{"formula": "CoIrAl", "sg": "F-43m, cubic", "case": "spins up-up-down", "xc": "DFT-LDA", "mean density of states in a window of roughly ±0.4 eV centred on E_F [states/eV per atom]": 1.175, "DOS spin polarization near E_F [%]": -10.33, "largest atomic spin magnetic moment [μ_B]": 1.519, "energy referenced to the solution from a parallel initial spin alignment [meV per Co atom]": 128.4}